Calculated properties

Hf<sub>4</sub>NiCuAs<sub>2</sub> (Pm) by r2SCAN meta-GGA → arsenic 4s occupation number per atom 1.5, occupied As 4s band centre relative to E<sub>F</sub> -12.43 eV, arsenic 4p occupation number per atom 3.8, occupied As 4p band centre relative to E<sub>F</sub> -4.54 eV
Cu<sub>2</sub>S (Pn-3m) by r²SCAN + spin-orbit coupling → SOC-induced split-off energy of the valence band 0.11 eV, VB spin splitting 0.00 meV, linear-in-k valence-band spin-splitting parameter 0.00 eV Å, conduction-band spin splitting 0.00 meV, SOC-induced spin-splitting parameter α (conduction band) 0.00 eV Å
Y<sub>4</sub>ZnS<sub>3</sub> (I4/mmm) by r2SCAN meta-GGA → unscreened Drude plasma energy 2.53 eV, lowest unscreened intraband plasma energy over electric-field directions 2.42 eV, lowest bulk plasmon energy 12.62 eV, plasmonic quality factor −ε<sub>1</sub>/ε<sub>2</sub> at 633 nm 0.10, opaque-surface solar absorptance α<sub>sol</sub> 53 %, daylight transmission at 10 nm thickness 45 %
La<sub>2</sub>Mg<sub>4</sub>NiPd (Amm2) by r2SCAN meta-GGA → imaginary part of the dielectric constant due to interband transitions at 0.5 eV 62, imaginary part of the dielectric constant due to interband transitions at 0.75 eV 44, imaginary part of the dielectric constant due to interband transitions at 1 eV 32, imaginary part of the dielectric constant due to interband transitions at 1.25 eV 26, imaginary part of the dielectric constant due to interband transitions at 1.5 eV 26, imaginary part of the dielectric constant due to interband transitions at 2 eV 23
Ta<sub>4</sub>C<sub>2</sub>PS (P-6m2) by r2SCAN meta-GGA → G-modulus 121 GPa, Young's modulus 309 GPa, Poisson's ratio σ 0.27, ρ 12.4 g cm⁻³, bulk modulus 227 GPa, elastic anisotropy (universal index) 0.15
Cr<sub>2</sub>Se<sub>3</sub> (C2/m) by HSE06 hybrid DFT → computed E<sub>g</sub> (one spin channel) 1.94 eV
BiGaTe (Cm) by r²SCAN+rVV10 → hole density-of-states effective mass 1.3 m_0, valence-band effective DOS at 300 K 3.6e+19 cm⁻³, energy offset between the first and second valence bands 0.04 eV
Ba<sub>2</sub>LaReO<sub>6</sub> (Fm-3m) by r2SCAN meta-GGA → formation energy from the elements -2.81 eV/atom
LaAlV<sub>2</sub>O<sub>8</sub> (P-3m1) by r2SCAN meta-GGA → lanthanum electric field gradient (V<sub>zz</sub>) -32.4 ×10²¹ V/m², electric field gradient asymmetry η at the lanthanum nucleus 0.00, unsigned quadrupole coupling constant (QCC) of La 161 MHz, highest nuclear quadrupole resonance frequency of lanthanum 34.6 MHz, aluminum electric field gradient (V<sub>zz</sub>) -0.61 ×10²¹ V/m², electric field gradient asymmetry η at the aluminum nucleus 0.00
Y<sub>3</sub>Mg<sub>3</sub>IrCuGa (P-6) by r2SCAN meta-GGA → ω<sub>p</sub> 3.37 eV, v<sub>F</sub>,rms 3.50 ×10⁵ m/s, ρ<sub>0</sub> × λ 17.7 ×10⁻¹⁶ Ω m², smallest principal plasma frequency 2.70 eV, largest principal value of ω<sub>p</sub> 4.42 eV, product of bulk resistivity and mean free path (ρ<sub>0λ</sub>) along the optimal axis 10.1 ×10⁻¹⁶ Ω m²
ScHf<sub>2</sub>Zr (Imm2) by r2SCAN meta-GGA → R(450 nm) 55 %, R(550 nm) 59 %, R(633 nm) 53 %, R(650 nm) 52 %
Ni2ZnIn2 (P-3m1) by r2SCAN meta-GGA → ω<sub>p</sub> 5.74 eV, v<sub>F</sub>,rms 7.33 ×10⁵ m/s, ρ<sub>0</sub> × λ 11.0 ×10⁻¹⁶ Ω m², smallest principal plasma frequency 5.22 eV, largest principal value of ω<sub>p</sub> 5.98 eV, product of bulk resistivity and mean free path (ρ<sub>0λ</sub>) along the optimal axis 10.1 ×10⁻¹⁶ Ω m²
ZnNbF6 (P-1) by r²SCAN shifted to the HSE06 gap → zero-frequency electronic refractive index 1.55, optical permittivity ε<sub>opt</sub> 2.40, refractive index at 589 nm 1.59, zero-frequency electronic birefringence Δn(0) 0.018, Δn at 589 nm 0.040, E<sub>onset</sub> (direct absorption, α = 1/μm) 2.34 eV
Mg<sub>3</sub>IrIn<sub>3</sub>Ge<sub>2</sub> (P-62m) by r2SCAN meta-GGA → magnesium electric field gradient (V<sub>zz</sub>) -1.40 ×10²¹ V/m², electric field gradient asymmetry η at the magnesium nucleus 0.20, unsigned quadrupole coupling constant (QCC) of Mg 6.73 MHz, highest nuclear quadrupole resonance frequency of magnesium 2.00 MHz, indium electric field gradient (V<sub>zz</sub>) 8.19 ×10²¹ V/m², electric field gradient asymmetry η at the indium nucleus 0.73
AlHf<sub>4</sub>N<sub>3</sub> (P6<sub>3</sub>/mmc) by r2SCAN meta-GGA → density of states at the Fermi level 0.23 per eV per atom
monoclinic KTi2Cl6 (C2/m, monoclinic) by r²SCAN+U+rVV10 → C11 47.4 GPa, C12 18.9 GPa, C13 16.3 GPa, C22 49.4 GPa, C23 16.1 GPa, C33 23.3 GPa